Relaxed structures from a DFT study of an As vacancy near the interface of Al2O3 on In-terminated InAs(001)

They can include metastable forms and reference structures, such as a clean host or a free molecule. Learned potentials proposed many of the starting structures, and made any amorphous part.

A periodic cell (Al62As39H2In48O104, charge -1), relaxed in r2SCAN:
255
Lattice="12.2171 0 0 0 12.2171 0 -0.1269 -0.2775 28.9809" pbc="T T T"
In 3.267 5.451 0.04
In 2.66 0.215 0.344
In 6.312 8.769 0.522
In 11.938 9.042 0.573
In 6.132 3.019 0.659
In 8.98 6.2 0.659
In 9.262 11.817 0.663
As 1.344 4.21 1.463
As 4.423 7.349 1.636
As 1.418 10.635 1.841
As 10.728 1.343 1.932
As 4.346 1.526 1.908
As 7.402 10.625 2.009
As 7.556 4.595 2.143
As 10.619 7.502 2.219
In 2.977 8.992 3.215
In 0.048 5.799 3.303
In 5.885 -0.032 3.444
In 9.147 2.94 3.426
In 2.745 3.004 3.409
In 5.885 6.059 3.475
In 9.044 9.171 3.555
In -0.016 12.095 3.563
As 1.486 7.472 4.817
As 7.562 1.387 4.894
As 4.37 4.472 4.917
As 7.489 7.562 4.94
As 4.424 10.517 4.866
As 10.741 4.369 4.959
As 1.327 1.513 5.12
As 10.537 10.728 5.128
In 6.023 2.964 6.343
In 9.081 5.947 6.305
In 12.087 8.965 6.348
In 2.987 12.138 6.391
In 2.96 6.038 6.48
In 5.985 9.065 6.455
In 9.024 0.129 6.817
In 11.909 2.866 6.884
As 1.507 10.477 7.843
As 4.589 1.356 7.924
As 7.678 4.344 7.87
As 10.629 7.399 7.914
As 1.487 4.479 7.984
As 4.601 7.44 7.986
As 7.497 10.522 8.002
In 9.485 2.451 8.705
In 3.05 2.914 9.385
In 9.073 8.937 9.383
In 3.09 9.024 9.443
In 6.165 5.845 9.474
In 12.082 5.843 9.536
In 0.179 11.826 9.617
In 6.103 12.114 9.575
As 7.752 1.552 10.832
As 1.506 7.458 10.841
As 10.471 4.172 10.859
As 10.58 10.512 10.93
As 1.475 1.424 10.966
As 4.577 4.344 10.988
As 7.618 7.43 11.012
As 4.505 10.596 11.041
In 0.044 8.985 12.346
In 9.075 -0.071 12.412
In 2.983 5.92 12.378
In 12.049 2.839 12.512
In 6.143 2.868 12.547
In 9.16 5.851 12.493
In 6.048 8.982 12.486
In 2.995 -0.051 12.563
As 10.835 7.429 13.833
As 1.454 4.39 13.945
As 4.402 7.479 13.907
As 7.53 10.643 13.907
As 1.421 10.563 13.963
As 10.666 1.202 14.16
As 4.534 1.386 14.172
As 7.506 4.507 14.17
In 9.236 9.105 15.11
In 8.794 2.564 15.36
In 3.217 3.259 15.501
In 0.026 5.923 15.5
In 2.944 9.119 15.505
In 5.764 5.978 15.614
H 8.246 7.694 15.632
In 12.005 11.653 15.702
In 5.912 11.851 15.694
O 7.218 1.303 16
O 4.745 10.069 16.115
O 11.004 9.866 16.235
O 4.026 4.994 16.491
O 10.923 5.115 16.758
O 6.392 7.531 16.916
O 1.401 6.701 16.972
O 1.175 0.065 17.213
O 3.778 7.689 17.155
Al 5.17 8.747 17.214
O 2.399 2.604 17.327
O 8.314 9.793 17.262
O 8.934 2.653 17.415
O 1.748 9.62 17.467
Al 3.043 6.08 17.552
O 9.744 7.708 17.588
Al 7.959 8.055 17.576
Al 9.805 5.934 17.732
Al 7.263 1.345 17.767
O 11.464 1.792 17.8
O 8.157 5.322 17.784
Al 10.728 9.183 17.831
O 6.015 0.063 17.933
Al 0.932 1.679 17.916
Al 1.332 8.063 18.116
O 8.661 0.452 18.448
Al 1.852 11.138 18.373
Al 8.667 10.944 18.522
Al 8.211 3.773 18.555
O 5.705 9.619 18.604
Al 9.981 1.75 18.707
O 6.719 2.781 18.726
O 10.433 10.659 18.783
Al 2.939 3.138 18.948
O 2.615 4.879 18.942
O 11.992 8.449 18.893
O 3.421 11.477 18.91
Al 5.097 11.232 18.987
O 2.399 7.364 19.328
O 7.564 7.7 19.31
O 5.525 5.124 19.423
O 10.003 5.871 19.481
O 1.594 2.135 19.585
O 9.198 3.041 19.856
Al 6.37 6.508 19.901
O 0.779 11.532 19.868
Al 5.797 3.538 20.043
O 8.036 10.221 19.954
O 4.227 2.644 20.08
Al 11.186 11.512 20.14
Al 6.566 9.162 20.194
O 10.609 0.937 20.306
O 0.219 6.18 20.333
O 5.262 7.826 20.35
Al 1.939 5.714 20.41
O 11.54 3.394 20.49
Al 11.121 5.04 20.537
Al 3.552 7.92 20.544
Al 11.638 7.83 20.551
Al 9.059 6.617 20.836
O 5.542 10.791 20.763
O 9.892 8.162 20.95
Al 0.838 2.808 21.029
O 2.977 9.434 21.226
O 7.455 6.082 21.252
Al 1.529 -0.044 21.402
Al 10.086 2.398 21.364
Al 8.924 9.739 21.431
O 3.097 6.513 21.5
O 10.602 10.541 21.514
O 3.286 0.098 21.61
Al 4.219 1.656 21.64
O 6.69 3.59 21.573
O 1.715 4.242 21.565
O 5.917 1.095 21.66
O 10.104 5.525 21.876
O 0.302 8.298 21.943
O 7.352 8.811 21.935
Al 4.081 10.666 21.925
O 0.823 1.416 22.099
Al 6.594 11.748 22.246
O 8.76 1.679 22.343
O 8.272 11.171 22.353
Al 1.657 9.352 22.496
O 0.841 10.951 22.453
Al 7.067 2.187 22.61
Al 7.076 5.152 22.722
O 3.813 2.717 22.927
O 10.968 2.988 22.939
O 5.271 5.174 23
Al 4.028 6.421 22.969
Al 11.418 10.779 23.087
O 4.824 7.932 23.155
O 5.355 10.946 23.173
Al 1.506 4.595 23.352
O 0.133 5.63 23.403
Al 6.535 8.165 23.388
Al 8.973 0.209 23.455
O 10.846 0.227 23.496
O 8.447 4.337 23.524
Al 12.065 1.714 23.648
Al 10.445 4.967 23.588
O 3.01 10.409 23.591
O 7.149 0.589 23.79
Al 0.023 7.448 23.799
O 1.796 8.237 23.817
Al 4.774 3.74 23.923
O 2.843 5.586 24.05
O 7.224 6.625 23.973
O 6.322 2.855 24.178
O 11.497 9.385 24.16
O 1.069 3.157 24.271
O 10.473 6.746 24.285
Al 4.255 11.321 24.451
O 6.569 9.093 24.968
O 8.93 11.356 24.963
O 4.465 0.699 25.053
Al 8.338 3.638 25.136
Al 2.655 9.185 25.061
O 0.618 0.919 25.231
Al 6.479 1.295 25.333
O 10.066 4.166 25.341
Al 7.483 10.482 25.541
O 4.495 4.518 25.557
Al 3.42 5.968 25.74
O 0.403 7.559 25.681
Al 7.297 6.399 25.767
O 3.553 7.772 25.773
O 4.207 10.166 25.786
O 8.168 2.016 25.898
Al 1.3 2.479 25.881
Al 11.976 9.288 25.892
Al 10.421 6.9 26.014
O 1.429 10.175 25.989
O 7.248 4.625 26.174
Al 5.191 8.453 26.173
O 6.435 11.747 26.219
O 11.377 10.937 26.413
Al 0.673 11.798 26.41
O 5.802 6.861 26.513
O 8.724 7.097 26.491
Al 4.086 1.396 26.636
Al 9.695 11.187 26.57
O 5.629 2.247 26.702
O 2.754 2.395 26.741
Al 5.655 4.037 26.786
Al 10.897 4.054 26.877
O 10.704 8.448 26.886
O 8.415 9.973 26.938
O 0.17 3.142 27.028
O 11.414 5.736 27.032
O 2.294 5.678 27.073
Al 5.104 10.989 27.127
Al 0.757 6.635 27.164
Al 8.7 1.804 27.62
O 9.481 0.226 27.727
O 5.513 9.404 27.724
O 4.034 -0.02 27.757
Al 9.1 8.575 27.755
O 10.04 2.913 27.929
O 0.945 0.373 27.989
H 9.281 5.128 28.192
O 5.003 4.266 28.41
O 0.924 7.619 28.546
O 7.5 1.643 28.837
In 11.923 2.061 28.829
O 8.016 7.749 28.931
O 10.029 9.741 28.954

A periodic cell (Al62As39H2In48O104, net moment 1 μB), relaxed in r2SCAN:
255
Lattice="12.2171 0 0 0 12.2171 0 -0.1269 -0.2775 28.9809" pbc="T T T"
In 3.294 5.441 0.024
O 10.147 10.001 0.015
In 2.705 0.172 0.338
In 6.318 8.73 0.501
In 11.95 9.008 0.493
In 6.164 2.978 0.619
In 8.955 6.109 0.555
In 9.233 11.815 0.638
As 1.405 4.162 1.45
As 4.46 7.303 1.649
As 1.473 10.555 1.775
As 10.743 1.316 1.901
As 4.447 1.447 1.898
As 7.408 10.581 2.006
As 7.569 4.546 2.138
As 10.644 7.382 2.081
In 0.101 5.782 3.238
In 3.02 8.949 3.212
In 2.899 2.993 3.333
In 9.134 2.852 3.386
In 9.051 9.014 3.414
In 0.004 12.01 3.433
In 5.918 6.017 3.493
In 5.963 12.137 3.52
As 1.529 7.412 4.806
As 1.507 1.357 4.927
As 10.664 4.41 4.881
As 4.442 10.48 4.888
As 10.638 10.509 4.911
As 7.675 1.328 4.997
As 4.442 4.415 4.962
As 7.52 7.517 4.957
In 0.156 3.095 6.303
In 6.074 2.888 6.416
In 9.09 5.956 6.407
In -0.016 8.958 6.355
In 3.012 6.014 6.486
In 6.035 9.062 6.465
In 2.975 12.008 6.479
In 9.323 12.089 6.636
As 4.523 1.361 7.94
As 10.608 7.488 7.919
As 7.669 4.343 7.954
As 1.474 4.477 8.047
As 4.541 7.523 8.009
As 7.562 10.584 7.98
As 1.27 10.653 7.952
In 11.595 0.195 9.084
In 9.308 2.763 9.434
In 2.95 9.155 9.416
In 2.952 2.818 9.5
In 6.084 5.891 9.494
In 12.035 5.944 9.513
In 9.056 9.004 9.474
In 6.057 12.111 9.526
As 1.253 1.297 10.841
As 1.488 7.496 10.828
As 10.605 10.633 10.858
As 7.593 1.469 11.01
As 4.508 4.356 10.979
As 7.56 7.461 11.02
As 4.463 10.624 11.017
As 10.572 4.391 11.101
In 0.018 9.087 12.282
In 2.944 5.953 12.382
In 2.886 -0.019 12.483
In 5.99 9.017 12.491
In 9.081 12.071 12.466
In 12.131 2.8 12.551
In 6.021 2.922 12.627
In 9.083 5.999 12.629
As 10.843 7.551 13.843
As 4.363 7.503 13.906
As 7.47 10.649 13.941
As 1.439 4.432 13.966
As 1.395 10.592 13.96
As 10.64 1.222 14.169
As 4.426 1.389 14.163
As 7.457 4.534 14.2
In 9.207 9.155 15.155
In 8.768 2.583 15.367
In 3.189 3.291 15.52
In -0.001 5.98 15.495
In 2.913 9.146 15.512
In 5.718 6.011 15.633
H 8.262 7.696 15.648
In 11.985 11.682 15.717
In 5.859 11.892 15.702
O 7.17 1.343 16.001
O 4.712 10.098 16.119
O 10.994 9.9 16.264
O 4.006 5.013 16.512
O 10.869 5.153 16.709
O 6.379 7.563 16.905
O 1.378 6.712 16.985
O 3.766 7.703 17.136
O 1.167 0.072 17.22
Al 5.15 8.772 17.21
O 2.387 2.611 17.334
O 8.285 9.815 17.257
O 8.921 2.669 17.417
O 1.735 9.629 17.471
Al 3.024 6.102 17.579
O 9.736 7.736 17.611
Al 7.944 8.074 17.579
Al 9.787 5.958 17.735
Al 7.239 1.36 17.771
O 11.451 1.795 17.794
O 8.14 5.342 17.812
O 5.987 0.084 17.936
Al 0.921 1.685 17.922
Al 10.737 9.197 17.855
Al 1.327 8.074 18.126
O 8.643 0.463 18.438
Al 1.839 11.146 18.382
Al 8.656 10.955 18.524
Al 8.201 3.785 18.566
O 5.686 9.63 18.608
Al 9.969 1.755 18.705
O 6.71 2.794 18.736
O 10.418 10.668 18.8
O 11.998 8.464 18.918
O 3.405 11.482 18.928
Al 2.933 3.134 18.957
O 2.604 4.873 18.951
Al 5.083 11.243 18.994
O 2.42 7.357 19.31
O 7.547 7.716 19.306
O 5.509 5.134 19.443
O 10.018 5.881 19.479
O 1.589 2.126 19.588
O 9.195 3.048 19.858
Al 6.371 6.514 19.904
O 0.77 11.529 19.879
O 8.029 10.227 19.955
O 4.221 2.644 20.093
Al 5.788 3.546 20.057
Al 6.559 9.168 20.193
Al 11.178 11.516 20.153
O 10.598 0.941 20.305
O 0.23 6.185 20.339
Al 1.942 5.7 20.421
O 5.262 7.83 20.363
O 11.543 3.394 20.479
Al 11.133 5.041 20.532
Al 3.552 7.919 20.544
Al 11.639 7.83 20.57
Al 9.073 6.612 20.843
O 5.538 10.796 20.767
Al 0.832 2.797 21.031
O 9.892 8.163 20.957
O 7.465 6.084 21.249
O 2.973 9.426 21.239
Al 1.53 -0.058 21.41
Al 10.086 2.403 21.361
Al 8.921 9.739 21.43
O 3.093 6.516 21.503
O 10.604 10.538 21.527
O 3.286 0.093 21.626
Al 4.219 1.652 21.649
O 6.693 3.591 21.582
O 1.719 4.228 21.568
O 5.918 1.093 21.665
O 10.12 5.525 21.875
O 7.349 8.816 21.937
Al 4.082 10.661 21.93
O 0.302 8.283 21.97
O 0.825 1.404 22.1
Al 6.594 11.744 22.244
O 8.766 1.684 22.349
O 8.274 11.176 22.347
Al 1.662 9.341 22.518
O 0.845 10.939 22.468
Al 7.07 2.182 22.61
Al 7.09 5.156 22.721
O 3.828 2.711 22.944
O 10.981 2.984 22.931
O 5.283 5.177 23
Al 4.035 6.418 22.966
Al 11.421 10.769 23.1
O 4.826 7.929 23.173
O 5.361 10.939 23.177
Al 8.98 0.208 23.449
Al 1.511 4.577 23.351
O 0.141 5.615 23.408
Al 6.539 8.166 23.39
O 10.853 0.223 23.506
O 8.468 4.347 23.521
Al 12.072 1.704 23.647
Al 10.448 4.956 23.586
O 3.016 10.399 23.606
O 7.157 0.586 23.793
Al 0.026 7.428 23.796
O 1.799 8.227 23.845
Al 4.794 3.742 23.923
O 2.85 5.571 24.043
O 7.236 6.629 23.976
O 6.348 2.86 24.189
O 11.5 9.377 24.181
O 1.077 3.139 24.271
O 10.481 6.73 24.295
Al 4.266 11.316 24.455
O 6.583 9.088 24.974
O 8.944 11.347 24.953
O 4.495 0.692 25.065
Al 8.346 3.629 25.124
Al 2.686 9.172 25.07
O 0.644 0.897 25.236
Al 6.497 1.287 25.339
O 10.082 4.137 25.338
Al 7.503 10.473 25.543
O 4.515 4.524 25.558
Al 3.413 5.949 25.726
O 0.38 7.516 25.691
Al 7.336 6.407 25.768
O 3.581 7.749 25.784
O 4.225 10.158 25.79
O 8.185 2.01 25.903
Al 1.323 2.46 25.875
Al 12.001 9.271 25.902
Al 10.469 6.9 26.026
O 1.452 10.144 26.012
O 7.27 4.629 26.162
Al 5.219 8.439 26.18
O 6.464 11.74 26.231
O 11.403 10.92 26.424
Al 0.701 11.777 26.415
O 8.766 7.112 26.493
Al 9.722 11.183 26.549
Al 4.111 1.397 26.64
O 5.862 6.871 26.556
O 5.655 2.249 26.719
O 2.774 2.39 26.744
Al 5.682 4.047 26.78
Al 10.911 4.028 26.868
O 8.451 9.966 26.935
O 0.19 3.121 27.021
O 10.755 8.435 26.951
O 2.303 5.638 27.063
O 11.411 5.709 27.07
Al 5.127 10.982 27.125
Al 0.769 6.589 27.17
Al 8.734 1.787 27.613
O 9.524 0.215 27.714
O 5.526 9.4 27.731
O 4.062 -0.022 27.758
Al 9.117 8.564 27.766
O 10.07 2.897 27.944
O 0.979 0.349 27.999
H 9.099 5.029 28.061
O 5.035 4.258 28.412
O 0.981 7.558 28.557
In 11.952 2.028 28.807
O 7.554 1.586 28.851
O 8.037 7.723 28.943

A periodic cell (Al62As39H2In48O104, charge +1), relaxed in r2SCAN:
255
Lattice="12.2171 0 0 0 12.2171 0 -0.1269 -0.2775 28.9809" pbc="T T T"
In 3.286 5.466 0.015
O 10.135 10.042 -0.002
In 2.69 0.19 0.334
In 6.314 8.762 0.505
In 11.932 9.047 0.472
In 6.168 2.992 0.583
In 8.983 6.205 0.645
In 9.212 11.856 0.617
As 1.366 4.211 1.43
As 4.442 7.341 1.639
As 1.437 10.592 1.791
As 10.734 1.336 1.902
As 4.433 1.491 1.873
As 7.409 10.622 2.007
As 7.549 4.582 2.117
As 10.632 7.538 2.179
In 0.091 5.852 3.208
In 2.999 8.984 3.196
In 9.128 2.895 3.347
In 2.876 3.041 3.285
In 5.909 6.064 3.469
In 9.057 9.186 3.537
In 12.185 12.034 3.464
In 5.934 12.17 3.48
As 10.654 4.461 4.837
As 1.49 7.478 4.806
As 1.526 1.38 4.902
As 7.605 1.413 4.94
As 4.384 4.487 4.919
As 7.521 7.561 4.94
As 4.447 10.503 4.868
As 10.563 10.75 5.122
In 0.206 3.18 6.193
In 6.019 2.978 6.346
In 12.106 8.979 6.334
In 9.07 5.98 6.376
In 6.058 9.111 6.448
In 3.047 12.085 6.442
In 2.987 6.076 6.47
In 9.175 0.241 6.818
As 4.6 1.363 7.933
As 7.608 4.394 7.9
As 10.624 7.448 7.918
As 1.48 10.491 7.858
As 1.489 4.481 8.022
As 4.609 7.505 7.978
As 7.588 10.626 7.985
In 9.152 2.531 9.08
In 3.04 2.855 9.421
In 9.059 8.969 9.409
In 6.101 5.891 9.497
In 12.017 5.863 9.527
In 3.051 9.024 9.451
In 6.049 12.058 9.579
In 0.133 11.791 9.653
As 1.483 7.429 10.828
As 10.472 4.176 10.891
As 1.437 1.397 10.971
As 7.598 1.455 10.984
As 4.534 4.353 10.984
As 7.59 7.451 11.008
As 10.564 10.489 10.982
As 4.467 10.569 11.06
In 2.957 5.922 12.398
In 0.04 8.95 12.374
In 9.077 -0.11 12.489
In 12.047 2.809 12.55
In 9.107 5.868 12.513
In 6.026 8.977 12.523
In 2.964 -0.068 12.591
In 6.043 2.898 12.619
As 10.816 7.405 13.84
As 1.435 4.388 13.949
As 4.38 7.471 13.919
As 7.504 10.629 13.945
As 1.397 10.544 13.98
As 10.653 1.202 14.189
As 4.482 1.379 14.203
As 7.475 4.509 14.18
In 9.216 9.085 15.136
In 8.775 2.573 15.375
In 3.188 3.269 15.528
In 0.013 5.911 15.518
In 2.925 9.112 15.539
H 8.226 7.667 15.601
In 5.742 5.984 15.65
In 11.99 11.645 15.741
In 5.889 11.857 15.725
O 7.193 1.315 16
O 4.736 10.068 16.11
O 10.994 9.85 16.235
O 4.004 4.999 16.503
O 10.895 5.086 16.742
O 6.397 7.539 16.919
O 1.389 6.707 16.968
O 3.786 7.687 17.135
O 1.176 0.054 17.217
Al 5.172 8.754 17.217
O 2.379 2.598 17.334
O 8.33 9.775 17.273
O 8.917 2.654 17.419
O 1.734 9.61 17.469
Al 3.03 6.094 17.584
O 9.738 7.691 17.572
Al 7.954 8.042 17.605
Al 9.79 5.916 17.725
Al 7.248 1.351 17.773
O 11.444 1.756 17.778
O 8.136 5.316 17.773
Al 10.705 9.178 17.84
O 5.997 0.068 17.933
Al 0.915 1.666 17.925
Al 1.304 8.059 18.123
O 8.645 0.449 18.442
Al 1.845 11.127 18.384
Al 8.664 10.943 18.529
Al 8.194 3.774 18.565
O 5.719 9.623 18.602
Al 9.97 1.742 18.708
O 6.703 2.783 18.73
O 10.431 10.665 18.782
O 2.598 4.869 18.947
O 11.974 8.45 18.903
O 3.418 11.456 18.911
Al 2.922 3.128 18.96
Al 5.095 11.229 18.998
O 2.411 7.352 19.298
O 7.566 7.687 19.329
O 5.511 5.126 19.429
O 9.988 5.861 19.472
O 1.576 2.123 19.587
O 9.185 3.033 19.854
Al 6.356 6.505 19.919
O 0.776 11.524 19.873
O 8.034 10.215 19.956
O 4.214 2.64 20.089
Al 5.782 3.539 20.053
Al 11.183 11.51 20.145
Al 6.562 9.164 20.207
O 10.603 0.936 20.303
O 0.214 6.184 20.327
O 5.253 7.832 20.347
Al 1.928 5.698 20.417
O 11.531 3.396 20.465
Al 11.115 5.043 20.531
Al 3.542 7.92 20.536
Al 11.629 7.83 20.567
Al 9.047 6.621 20.825
O 5.539 10.785 20.767
O 9.886 8.164 20.947
Al 0.816 2.799 21.03
O 2.968 9.427 21.232
O 7.448 6.083 21.262
Al 1.53 -0.055 21.408
Al 10.082 2.4 21.359
Al 8.922 9.739 21.436
O 3.083 6.516 21.494
O 10.602 10.538 21.52
O 3.286 0.089 21.616
Al 4.214 1.651 21.646
O 6.682 3.591 21.58
O 1.703 4.231 21.565
O 5.915 1.094 21.661
O 10.105 5.539 21.871
O 7.347 8.814 21.941
Al 4.08 10.657 21.933
O 0.298 8.286 21.961
O 0.825 1.406 22.099
Al 6.592 11.75 22.248
O 8.76 1.687 22.347
O 8.271 11.177 22.348
Al 1.656 9.344 22.509
O 0.842 10.942 22.462
Al 7.064 2.187 22.61
Al 7.076 5.157 22.73
O 3.818 2.71 22.94
O 10.982 2.984 22.918
O 5.269 5.181 22.996
Al 4.023 6.424 22.96
Al 11.418 10.776 23.095
O 4.82 7.935 23.156
O 5.357 10.948 23.178
Al 1.496 4.586 23.347
Al 8.977 0.215 23.445
O 0.126 5.626 23.406
Al 6.532 8.167 23.395
O 10.85 0.228 23.502
O 8.458 4.352 23.521
Al 12.068 1.708 23.643
Al 10.438 4.979 23.583
O 3.014 10.406 23.602
O 7.15 0.594 23.793
Al 0.018 7.442 23.795
O 1.794 8.234 23.839
Al 4.78 3.746 23.918
O 2.836 5.58 24.038
O 7.221 6.63 23.989
O 6.334 2.868 24.19
O 11.496 9.383 24.174
O 1.069 3.149 24.271
O 10.472 6.75 24.297
Al 4.259 11.33 24.454
O 8.938 11.359 24.95
O 6.575 9.097 24.976
O 4.49 0.705 25.07
Al 8.342 3.643 25.127
Al 2.681 9.182 25.063
O 0.644 0.904 25.232
Al 6.487 1.3 25.336
O 10.076 4.155 25.332
Al 7.494 10.489 25.536
O 4.506 4.537 25.553
Al 3.403 5.961 25.718
O 0.383 7.537 25.692
Al 7.329 6.419 25.781
O 3.581 7.76 25.775
O 4.218 10.171 25.79
O 8.174 2.023 25.9
Al 1.318 2.468 25.872
Al 11.997 9.284 25.896
Al 10.461 6.912 26.028
O 1.449 10.155 26.009
O 7.272 4.64 26.179
Al 5.214 8.451 26.185
O 6.457 11.756 26.232
O 11.399 10.929 26.416
Al 0.697 11.786 26.408
O 8.761 7.123 26.504
Al 9.719 11.197 26.542
Al 4.103 1.412 26.644
O 5.858 6.885 26.573
O 5.65 2.264 26.732
O 2.765 2.403 26.751
Al 5.672 4.067 26.776
Al 10.909 4.045 26.859
O 8.442 9.986 26.93
O 0.178 3.122 27.018
O 10.752 8.447 26.955
O 2.298 5.662 27.064
O 11.418 5.721 27.052
Al 5.117 10.998 27.121
Al 0.764 6.611 27.17
Al 8.727 1.803 27.601
O 9.54 0.242 27.701
O 5.517 9.419 27.736
O 4.051 -0.009 27.762
Al 9.107 8.585 27.758
O 10.048 2.926 27.934
O 0.964 0.357 27.999
H 9.259 5.11 28.192
O 5.023 4.279 28.409
O 0.957 7.564 28.575
In 11.918 2.03 28.786
O 7.567 1.576 28.86
O 8.029 7.763 28.947
